La4RuCd (F-43m), r2SCAN structure by r2SCAN + Boltzmann transport with a constant mean free path (remark: not checked against measurements) => transverse orbital magnetoresistance Δρ/ρ (averaged over three axes, with field times mean free path at 100 T nm) 6.6 %, transverse orbital magnetoresistance Δρ/ρ (averaged over three axes, with field times mean free path at 1000 T nm) 140 %, longitudinal orbital magnetoresistance Δρ/ρ (averaged over three axes, with field times mean free path at 100 T nm) 3.3 %, longitudinal orbital magnetoresistance Δρ/ρ (averaged over three axes, with field times mean free path at 1000 T nm) 36 %
hexagonal La3HfSb5 (No. 193), crystal structure from r2SCAN by PBEsol + Boltzmann transport with a constant mean free path (remark: not checked against measurements; without dispersion, so weakly bound layers or chains may lie too far apart) => transverse orbital magnetoresistance Δρ/ρ (averaged over three axes, with field times mean free path at 100 T nm) 3.0 %, transverse orbital magnetoresistance Δρ/ρ (averaged over three axes, with field times mean free path at 1000 T nm) 42 %, longitudinal orbital magnetoresistance Δρ/ρ (averaged over three axes, with field times mean free path at 100 T nm) 2.1 %, longitudinal orbital magnetoresistance Δρ/ρ (averaged over three axes, with field times mean free path at 1000 T nm) 22 %
cubic La3Ga (No. 221), crystal structure from r2SCAN by r2SCAN + Boltzmann transport with a constant mean free path (remark: not checked against measurements; the lattice has imaginary phonons at 295 K in one or more functionals) => transverse orbital magnetoresistance Δρ/ρ (averaged over three axes, with field times mean free path at 100 T nm) 1.7 %, transverse orbital magnetoresistance Δρ/ρ (averaged over three axes, with field times mean free path at 1000 T nm) 39 %, longitudinal orbital magnetoresistance Δρ/ρ (averaged over three axes, with field times mean free path at 100 T nm) 1.3 %, longitudinal orbital magnetoresistance Δρ/ρ (averaged over three axes, with field times mean free path at 1000 T nm) 27 %
tetragonal KCu4S3 (No. 123), crystal structure from r2SCAN by r2SCAN + Boltzmann transport with a constant mean free path (remark: not checked against measurements) => transverse orbital magnetoresistance Δρ/ρ (averaged over three axes, with field times mean free path at 100 T nm) 0.74 %, transverse orbital magnetoresistance Δρ/ρ (averaged over three axes, with field times mean free path at 1000 T nm) 28 %, longitudinal orbital magnetoresistance Δρ/ρ (averaged over three axes, with field times mean free path at 100 T nm) 0.20 %, longitudinal orbital magnetoresistance Δρ/ρ (averaged over three axes, with field times mean free path at 1000 T nm) 3.1 %
Zr5Pb3 (P63/mcm), r2SCAN structure by r2SCAN+SOC + Boltzmann transport with a constant mean free path (remark: not checked against measurements) => transverse orbital magnetoresistance Δρ/ρ (averaged over three axes, with field times mean free path at 100 T nm) 2.2 %, transverse orbital magnetoresistance Δρ/ρ (averaged over three axes, with field times mean free path at 1000 T nm) 58 %, longitudinal orbital magnetoresistance Δρ/ρ (averaged over three axes, with field times mean free path at 100 T nm) 0.97 %, longitudinal orbital magnetoresistance Δρ/ρ (averaged over three axes, with field times mean free path at 1000 T nm) 20 %
cubic LiCu2Ge (No. 225), crystal structure from r2SCAN by HSE06 + Boltzmann transport with a constant mean free path (remark: not checked against measurements) => transverse orbital magnetoresistance Δρ/ρ (averaged over three axes, with field times mean free path at 100 T nm) 0.63 %, transverse orbital magnetoresistance Δρ/ρ (averaged over three axes, with field times mean free path at 1000 T nm) 20 %, longitudinal orbital magnetoresistance Δρ/ρ (averaged over three axes, with field times mean free path at 100 T nm) 0.48 %, longitudinal orbital magnetoresistance Δρ/ρ (averaged over three axes, with field times mean free path at 1000 T nm) 15 %
orthorhombic LuCu2 (No. 74), r2SCAN-relaxed structure, a < b < c by r2SCAN+SOC + Boltzmann transport with a constant mean free path (remark: not checked against measurements) => transverse orbital magnetoresistance Δρ/ρ (averaged over three axes, with field times mean free path at 100 T nm) 2.7 %, transverse orbital magnetoresistance Δρ/ρ (averaged over three axes, with field times mean free path at 1000 T nm) 63 %, longitudinal orbital magnetoresistance Δρ/ρ (averaged over three axes, with field times mean free path at 100 T nm) 1.2 %, longitudinal orbital magnetoresistance Δρ/ρ (averaged over three axes, with field times mean free path at 1000 T nm) 21 %
hexagonal Mg3Au (No. 185), crystal structure from r2SCAN by LAK + Boltzmann transport with a constant mean free path (remark: not checked against measurements) => transverse orbital magnetoresistance Δρ/ρ (averaged over three axes, with field times mean free path at 100 T nm) 8.2 %, transverse orbital magnetoresistance Δρ/ρ (averaged over three axes, with field times mean free path at 1000 T nm) 100 %, longitudinal orbital magnetoresistance Δρ/ρ (averaged over three axes, with field times mean free path at 100 T nm) 4.4 %, longitudinal orbital magnetoresistance Δρ/ρ (averaged over three axes, with field times mean free path at 1000 T nm) 39 %
monoclinic Rb3Cu8Se6 (No. 12), structure optimized with r2SCAN, axes chosen so that a > c > b by HSE06 + Boltzmann transport with a constant mean free path (remark: not checked against measurements) => transverse orbital magnetoresistance Δρ/ρ (averaged over three axes, with field times mean free path at 100 T nm) 2.5 %, transverse orbital magnetoresistance Δρ/ρ (averaged over three axes, with field times mean free path at 1000 T nm) 64 %, longitudinal orbital magnetoresistance Δρ/ρ (averaged over three axes, with field times mean free path at 100 T nm) 2.2 %, longitudinal orbital magnetoresistance Δρ/ρ (averaged over three axes, with field times mean free path at 1000 T nm) 45 %
hexagonal LiHg3 (No. 194), crystal structure from r2SCAN by LAK + Boltzmann transport with a constant mean free path (remark: not checked against measurements) => transverse orbital magnetoresistance Δρ/ρ (averaged over three axes, with field times mean free path at 100 T nm) 2.5 %, transverse orbital magnetoresistance Δρ/ρ (averaged over three axes, with field times mean free path at 1000 T nm) 53 %, longitudinal orbital magnetoresistance Δρ/ρ (averaged over three axes, with field times mean free path at 100 T nm) 1.1 %, longitudinal orbital magnetoresistance Δρ/ρ (averaged over three axes, with field times mean free path at 1000 T nm) 18 %
tetragonal Ta5Ge3 (No. 140), crystal structure from r2SCAN by r2SCAN+SOC + Boltzmann transport with a constant mean free path (remark: not checked against measurements) => transverse orbital magnetoresistance Δρ/ρ (averaged over three axes, with field times mean free path at 100 T nm) 1.8 %, transverse orbital magnetoresistance Δρ/ρ (averaged over three axes, with field times mean free path at 1000 T nm) 63 %, longitudinal orbital magnetoresistance Δρ/ρ (averaged over three axes, with field times mean free path at 100 T nm) 0.91 %, longitudinal orbital magnetoresistance Δρ/ρ (averaged over three axes, with field times mean free path at 1000 T nm) 29 %
Ni3InN (Pm-3m), r2SCAN structure by r2SCAN+SOC + Boltzmann transport with a constant mean free path (remark: not checked against measurements) => transverse orbital magnetoresistance Δρ/ρ (averaged over three axes, with field times mean free path at 100 T nm) 0.81 %, transverse orbital magnetoresistance Δρ/ρ (averaged over three axes, with field times mean free path at 1000 T nm) 55 %, longitudinal orbital magnetoresistance Δρ/ρ (averaged over three axes, with field times mean free path at 100 T nm) 0.26 %, longitudinal orbital magnetoresistance Δρ/ρ (averaged over three axes, with field times mean free path at 1000 T nm) 5.6 %
tetragonal SrSi2, crystal structure from r2SCAN by r2SCAN + Boltzmann transport with a constant mean free path (remark: not checked against measurements) => transverse orbital magnetoresistance Δρ/ρ (averaged over three axes, with field times mean free path at 100 T nm) 2.4 %, transverse orbital magnetoresistance Δρ/ρ (averaged over three axes, with field times mean free path at 1000 T nm) 50 %, longitudinal orbital magnetoresistance Δρ/ρ (averaged over three axes, with field times mean free path at 100 T nm) 1.2 %, longitudinal orbital magnetoresistance Δρ/ρ (averaged over three axes, with field times mean free path at 1000 T nm) 21 %
hexagonal Zr5Sb3P (No. 193), crystal structure from r2SCAN by PBEsol + Boltzmann transport with a constant mean free path (remark: not checked against measurements) => transverse orbital magnetoresistance Δρ/ρ (averaged over three axes, with field times mean free path at 100 T nm) 4.1 %, transverse orbital magnetoresistance Δρ/ρ (averaged over three axes, with field times mean free path at 1000 T nm) 91 %, longitudinal orbital magnetoresistance Δρ/ρ (averaged over three axes, with field times mean free path at 100 T nm) 2.5 %, longitudinal orbital magnetoresistance Δρ/ρ (averaged over three axes, with field times mean free path at 1000 T nm) 36 %
orthorhombic LiBaGe2 (No. 62), geometry optimized at the r²SCAN level, axis convention b < a < c by LAK + Boltzmann transport with a constant mean free path (remark: not checked against measurements) => transverse orbital magnetoresistance Δρ/ρ (averaged over three axes, with field times mean free path at 100 T nm) 0.59 %, transverse orbital magnetoresistance Δρ/ρ (averaged over three axes, with field times mean free path at 1000 T nm) 29 %, longitudinal orbital magnetoresistance Δρ/ρ (averaged over three axes, with field times mean free path at 100 T nm) 0.54 %, longitudinal orbital magnetoresistance Δρ/ρ (averaged over three axes, with field times mean free path at 1000 T nm) 20 %
epsilon1-Cu3Ge (No. 59), after r2SCAN structural relaxation, unit cell with a < c < b by LAK + Boltzmann transport with a constant mean free path (remark: not checked against measurements) => transverse orbital magnetoresistance Δρ/ρ (averaged over three axes, with field times mean free path at 100 T nm) 2.3 %, transverse orbital magnetoresistance Δρ/ρ (averaged over three axes, with field times mean free path at 1000 T nm) 43 %, longitudinal orbital magnetoresistance Δρ/ρ (averaged over three axes, with field times mean free path at 100 T nm) 1.2 %, longitudinal orbital magnetoresistance Δρ/ρ (averaged over three axes, with field times mean free path at 1000 T nm) 21 %
tetragonal SrPd2Si2 (No. 139), crystal structure from r2SCAN by r2SCAN + Boltzmann transport with a constant mean free path (remark: not checked against measurements) => transverse orbital magnetoresistance Δρ/ρ (averaged over three axes, with field times mean free path at 100 T nm) 1.3 %, transverse orbital magnetoresistance Δρ/ρ (averaged over three axes, with field times mean free path at 1000 T nm) 33 %, longitudinal orbital magnetoresistance Δρ/ρ (averaged over three axes, with field times mean free path at 100 T nm) 0.71 %, longitudinal orbital magnetoresistance Δρ/ρ (averaged over three axes, with field times mean free path at 1000 T nm) 17 %
orthorhombic TiB (No. 62), structure optimized with r2SCAN, axes chosen so that a > c > b by PBEsol + Boltzmann transport with a constant mean free path (remark: not checked against measurements) => transverse orbital magnetoresistance Δρ/ρ (averaged over three axes, with field times mean free path at 100 T nm) 0.34 %, transverse orbital magnetoresistance Δρ/ρ (averaged over three axes, with field times mean free path at 1000 T nm) 18 %, longitudinal orbital magnetoresistance Δρ/ρ (averaged over three axes, with field times mean free path at 100 T nm) 0.11 %, longitudinal orbital magnetoresistance Δρ/ρ (averaged over three axes, with field times mean free path at 1000 T nm) 5.5 %
Ta3AlC2 (P63/mmc), r2SCAN structure by PBEsol + Boltzmann transport with a constant mean free path (remark: not checked against measurements) => transverse orbital magnetoresistance Δρ/ρ (averaged over three axes, with field times mean free path at 100 T nm) 6.5 %, transverse orbital magnetoresistance Δρ/ρ (averaged over three axes, with field times mean free path at 1000 T nm) 230 %, longitudinal orbital magnetoresistance Δρ/ρ (averaged over three axes, with field times mean free path at 100 T nm) 1.9 %, longitudinal orbital magnetoresistance Δρ/ρ (averaged over three axes, with field times mean free path at 1000 T nm) 17 %
orthorhombic Sr3Rh8B6 (No. 69), r2SCAN-relaxed structure, a < b < c by r2SCAN+SOC + Boltzmann transport with a constant mean free path (remark: not checked against measurements) => transverse orbital magnetoresistance Δρ/ρ (averaged over three axes, with field times mean free path at 100 T nm) 1.9 %, transverse orbital magnetoresistance Δρ/ρ (averaged over three axes, with field times mean free path at 1000 T nm) 60 %, longitudinal orbital magnetoresistance Δρ/ρ (averaged over three axes, with field times mean free path at 100 T nm) 0.53 %, longitudinal orbital magnetoresistance Δρ/ρ (averaged over three axes, with field times mean free path at 1000 T nm) 10 %
hexagonal YNiP (No. 194), crystal structure from r2SCAN by r2SCAN + Boltzmann transport with a constant mean free path (remark: not checked against measurements) => transverse orbital magnetoresistance Δρ/ρ (averaged over three axes, with field times mean free path at 100 T nm) 0.34 %, transverse orbital magnetoresistance Δρ/ρ (averaged over three axes, with field times mean free path at 1000 T nm) 13 %, longitudinal orbital magnetoresistance Δρ/ρ (averaged over three axes, with field times mean free path at 100 T nm) 0.11 %, longitudinal orbital magnetoresistance Δρ/ρ (averaged over three axes, with field times mean free path at 1000 T nm) 4.0 %
hexagonal Hf6PtAl2 (No. 189), crystal structure from r2SCAN by HSE06 + Boltzmann transport with a constant mean free path (remark: not checked against measurements) => transverse orbital magnetoresistance Δρ/ρ (averaged over three axes, with field times mean free path at 100 T nm) 0.84 %, transverse orbital magnetoresistance Δρ/ρ (averaged over three axes, with field times mean free path at 1000 T nm) 32 %, longitudinal orbital magnetoresistance Δρ/ρ (averaged over three axes, with field times mean free path at 100 T nm) 0.54 %, longitudinal orbital magnetoresistance Δρ/ρ (averaged over three axes, with field times mean free path at 1000 T nm) 20 %
orthorhombic SrAg (No. 62), structure optimized with r2SCAN, axes chosen so that a > c > b by LAK + Boltzmann transport with a constant mean free path (remark: not checked against measurements) => transverse orbital magnetoresistance Δρ/ρ (averaged over three axes, with field times mean free path at 100 T nm) 3.1 %, transverse orbital magnetoresistance Δρ/ρ (averaged over three axes, with field times mean free path at 1000 T nm) 58 %, longitudinal orbital magnetoresistance Δρ/ρ (averaged over three axes, with field times mean free path at 100 T nm) 1.2 %, longitudinal orbital magnetoresistance Δρ/ρ (averaged over three axes, with field times mean free path at 1000 T nm) 21 %
Ag3Sb (Pmmn), r2SCAN structure, axes a < c < b by r2SCAN+SOC + Boltzmann transport with a constant mean free path (remark: not checked against measurements) => transverse orbital magnetoresistance Δρ/ρ (averaged over three axes, with field times mean free path at 100 T nm) 3.5 %, transverse orbital magnetoresistance Δρ/ρ (averaged over three axes, with field times mean free path at 1000 T nm) 92 %, longitudinal orbital magnetoresistance Δρ/ρ (averaged over three axes, with field times mean free path at 100 T nm) 1.3 %, longitudinal orbital magnetoresistance Δρ/ρ (averaged over three axes, with field times mean free path at 1000 T nm) 23 %
CsCl-type RhIn, crystal structure from r2SCAN by LAK + Boltzmann transport with a constant mean free path (remark: not checked against measurements; the lattice has imaginary phonons at 295 K in one or more functionals) => transverse orbital magnetoresistance Δρ/ρ (averaged over three axes, with field times mean free path at 100 T nm) 0.76 %, transverse orbital magnetoresistance Δρ/ρ (averaged over three axes, with field times mean free path at 1000 T nm) 29 %, longitudinal orbital magnetoresistance Δρ/ρ (averaged over three axes, with field times mean free path at 100 T nm) 0.083 %, longitudinal orbital magnetoresistance Δρ/ρ (averaged over three axes, with field times mean free path at 1000 T nm) 1.9 %
monoclinic IrBi2 (No. 14), geometry optimized at the r²SCAN level, axis convention b < a < c by r2SCAN + Boltzmann transport with a constant mean free path (remark: not checked against measurements; without dispersion, so weakly bound layers or chains may lie too far apart) => transverse orbital magnetoresistance Δρ/ρ (averaged over three axes, with field times mean free path at 100 T nm) 4.1 %, transverse orbital magnetoresistance Δρ/ρ (averaged over three axes, with field times mean free path at 1000 T nm) 190 %, longitudinal orbital magnetoresistance Δρ/ρ (averaged over three axes, with field times mean free path at 100 T nm) 1.2 %, longitudinal orbital magnetoresistance Δρ/ρ (averaged over three axes, with field times mean free path at 1000 T nm) 21 %
cubic La3TlC (No. 221), crystal structure from r2SCAN by PBEsol + Boltzmann transport with a constant mean free path (remark: not checked against measurements) => transverse orbital magnetoresistance Δρ/ρ (averaged over three axes, with field times mean free path at 100 T nm) 3.7 %, transverse orbital magnetoresistance Δρ/ρ (averaged over three axes, with field times mean free path at 1000 T nm) 77 %, longitudinal orbital magnetoresistance Δρ/ρ (averaged over three axes, with field times mean free path at 100 T nm) 1.8 %, longitudinal orbital magnetoresistance Δρ/ρ (averaged over three axes, with field times mean free path at 1000 T nm) 18 %
Ca3Ir4Si4 (I-43m), r2SCAN structure by r2SCAN + Boltzmann transport with a constant mean free path (remark: not checked against measurements) => transverse orbital magnetoresistance Δρ/ρ (averaged over three axes, with field times mean free path at 100 T nm) 2.4 %, transverse orbital magnetoresistance Δρ/ρ (averaged over three axes, with field times mean free path at 1000 T nm) 63 %, longitudinal orbital magnetoresistance Δρ/ρ (averaged over three axes, with field times mean free path at 100 T nm) 1.6 %, longitudinal orbital magnetoresistance Δρ/ρ (averaged over three axes, with field times mean free path at 1000 T nm) 32 %
orthorhombic YNiGe2 (No. 63), after r2SCAN structural relaxation, unit cell with a < c < b by r2SCAN+SOC + Boltzmann transport with a constant mean free path (remark: not checked against measurements) => transverse orbital magnetoresistance Δρ/ρ (averaged over three axes, with field times mean free path at 100 T nm) 2.1 %, transverse orbital magnetoresistance Δρ/ρ (averaged over three axes, with field times mean free path at 1000 T nm) 50 %, longitudinal orbital magnetoresistance Δρ/ρ (averaged over three axes, with field times mean free path at 100 T nm) 0.88 %, longitudinal orbital magnetoresistance Δρ/ρ (averaged over three axes, with field times mean free path at 1000 T nm) 16 %
orthorhombic HfGa (No. 57), r2SCAN-optimized geometry, lattice parameters a > b > c by r2SCAN + Boltzmann transport with a constant mean free path (remark: not checked against measurements) => transverse orbital magnetoresistance Δρ/ρ (averaged over three axes, with field times mean free path at 100 T nm) 2.7 %, transverse orbital magnetoresistance Δρ/ρ (averaged over three axes, with field times mean free path at 1000 T nm) 65 %, longitudinal orbital magnetoresistance Δρ/ρ (averaged over three axes, with field times mean free path at 100 T nm) 1.2 %, longitudinal orbital magnetoresistance Δρ/ρ (averaged over three axes, with field times mean free path at 1000 T nm) 19 %
YCuAs2 (P4/nmm), r2SCAN structure by PBEsol + Boltzmann transport with a constant mean free path (remark: not checked against measurements) => transverse orbital magnetoresistance Δρ/ρ (averaged over three axes, with field times mean free path at 100 T nm) 1.6 %, transverse orbital magnetoresistance Δρ/ρ (averaged over three axes, with field times mean free path at 1000 T nm) 54 %, longitudinal orbital magnetoresistance Δρ/ρ (averaged over three axes, with field times mean free path at 100 T nm) 0.74 %, longitudinal orbital magnetoresistance Δρ/ρ (averaged over three axes, with field times mean free path at 1000 T nm) 8.2 %
orthorhombic Pd5Al3 (No. 55), after r2SCAN structural relaxation, unit cell with c < a < b by LAK + Boltzmann transport with a constant mean free path (remark: not checked against measurements) => transverse orbital magnetoresistance Δρ/ρ (averaged over three axes, with field times mean free path at 100 T nm) 2.6 %, transverse orbital magnetoresistance Δρ/ρ (averaged over three axes, with field times mean free path at 1000 T nm) 55 %, longitudinal orbital magnetoresistance Δρ/ρ (averaged over three axes, with field times mean free path at 100 T nm) 1.7 %, longitudinal orbital magnetoresistance Δρ/ρ (averaged over three axes, with field times mean free path at 1000 T nm) 26 %